First-principles data

Compound & Symmetry & Case & lab value & Method & Remark & Result \\
\hline
Ag3In2Sb2 & P-1, #2 & - & - & vdW-DF-C09 & doubtful: the cells may differ in a second way, such as a distortion that only some of them made, so their differences needn't come from the stated change & density of states within about 0.4 eV of the Fermi level 0.349 states/eV per atom \\
Sr3Mg2Au4Ga2 & P-3m1, #164 & neutral Sr monovacancy (next to 6 Au and 6 Ga), 44-atom cell & - & PBEsol & - & density of states within about 0.4 eV of the Fermi level 0.520 states/eV per atom \\
Cr2Hf2C3 & R3m & - & - & r2SCAN & doubtful & bulk modulus 187 GPa \\
iron dititanate & Cmcm, #63 & neutral O interstitial, 48-atom cell & - & r2SCAN+rVV10 & - & theoretical widest gap near the Fermi level 0.812 eV; theoretical gap between filled and empty levels 0.000 eV \\
Ga3AlN3P & Pm, #6 & As atom occupying a N lattice site (site 1 of 3), 1 in 12 & - & OFR2 & doubtful: it includes the strain energy of another functional's geometry & substitution energy 2.26 eV \\
MgLaNO & Pca21 & (100) surface, 8.5 Å film & - & PBEsol & - & surface energy 0.79 J/m² \\
Ba3Ta2O7 & I4/mmm, #139 & neutral C in an interstitial position, 24-atom cell & - & HSE06 & - & density of states within about 0.4 eV of the Fermi level 0.165 states/eV per atom \\
B1 gallium nitride & - & Ca atom occupying a Ga lattice site, 1 in 16 & - & r2SCAN & - & substitution energy -0.32 eV \\
Sr2CaP4 & Cc, #9 & neutral Ca monovacancy, 28-atom cell, from the pure elements & - & LDA & doubtful: it includes the strain energy of another functional's geometry & formation energy 4.36 eV \\
(100) NiTi martensite surface & - & 8.4 Å film & - & r2SCAN & doubtful: it includes the strain energy of another functional's geometry & surface energy 2.29 J/m² \\
Na2ZnSn2S6 & Fdd2, #43 & Hg atom occupying a Na lattice site, 1 in 8 & - & PET-OMat-S (machine-learned potential) & - & substitution energy 2.55 eV \\
V2Nb3Ta2C7 & R3m & N substituting for C (site 5 of 7), 4.76% N & - & HLE17 & - & density of states within about 0.4 eV of the Fermi level 0.502 states/eV per atom \\
Co2AgCu2 & R3m, #160 & Li atom occupying a Cu lattice site (next to 6 Co and 6 Cu), 1 in 14 & - & PBEsol+DMFT & - & largest lasting moment of a d shell in the paramagnet 1.323 μB; largest instantaneous moment of a d shell 1.762 μB \\
V3W & Fm-3m & (110) surface, 6.4 Å film & - & PBEsol & - & surface energy 2.99 J/m² \\
Sc6N5 & C2/m, #12 & neutral N monovacancy (site 1 of 3), 33-atom cell, Sc-rich & - & LDA & doubtful: it includes the strain energy of another functional's geometry & formation energy 0.18 eV \\
Co4Cu & R-3m & (10-11) surface, 8.5 Å film & - & PBEsol & - & surface energy 2.79 J/m² \\
PbAt2 & P63mc, #186 & sheet, 4 layers & - & SCAN & - & hole mass (harmonic mean over directions) 4.946 m_e \\
Pd7Ag5 & Pmm2, #25 & Pt atom occupying a Pd lattice site (site 1 of 5), 1 in 21 & - & PET-OMat-S (machine-learned potential) & - & substitution energy 0.10 eV \\
(001) IrAg2Zn8 surface & Immm, #71 & 11.3 Å film & - & HSE06 & - & work function 3.99 eV \\
SnPtO4 & I41md & - & - & HSE06 & - & theoretical smallest direct gap 2.710 eV \\
(010) BeCdSe2 surface & Pmc21, #26 & 13.9 Å film & - & r2SCAN+D3(BJ) & - & surface energy 0.59 J/m² \\
TiPtCoCu & P21/m, #11 & - & - & r2SCAN & doubtful: the average over energy may be far from the value at the Fermi level itself, and can even change the other way & density of states within about 0.4 eV of the Fermi level 0.723 states/eV per atom \\
La4Ni3PtSn2 & Cm, #8 & - & - & PBEsol & - & density of states within about 0.4 eV of the Fermi level 0.732 states/eV per atom; energy of mixing from La2Ni2Sn and La2Pt2Sn in the Cmmm structure -5.301 meV/atom \\
TiSn3S5Se3 & P1, #1 & - & - & OFR2 & - & density of states within about 0.4 eV of the Fermi level 0.261 states/eV per atom \\
MgCd3S2Te2 & Cm, #8 & - & - & TM & doubtful & hole mass (harmonic mean over directions) 0.311 m_e \\
FeTaTe3 & P21/m, #11 & sheet, 1 layer & - & LDA & - & density of states within about 0.2 eV of the Fermi level 0.415 states/eV per atom; largest spin moment on one atom 1.864 μB \\
Cd2Zn2S3Se & P2, #3 & P atom occupying a Se lattice site, 1 in 4 & - & HSE06 & doubtful: a missing or small moment may come from starting with too little spin, or none & theoretical widest gap near the Fermi level 2.019 eV; theoretical gap between filled and empty levels 0.000 eV \\
SnPtS4 & C2/m & - & - & r2SCAN+rVV10 & - & theoretical band gap 1.38 eV \\
karrooite (magnesium dititanate) & Cmcm, #63 & Ta atom occupying a Mg lattice site, 1 in 6 & undoped MgTi2O5 (pseudobrookite, Cmcm): band gap 3.4 eV & r2SCAN & - & theoretical widest gap near the Fermi level 3.424 eV; theoretical gap between filled and empty levels 0.000 eV \\
Sc4MoAl3 & I4/mmm, #139 & Ti atom occupying a Sc lattice site, 25% Ti & - & r2SCAN & - & lattice constant a 4.670 Å; lattice constant c 13.36 Å; mean distance from the doped site to its 14 nearest neighbours 3.025 Å; change in volume per atom -4.578 % \\
Sc2HfN3 & P-3m1, #164 & neutral Sc monovacancy, 24-atom cell, from the pure elements & - & HSE06 & doubtful: it includes the strain energy of another functional's geometry & formation energy 4.89 eV \\
(101) SrMg4 surface & I4/m, #87 & 12.8 Å film & - & vdW-DF3-opt2 & - & work function 3.57 eV \\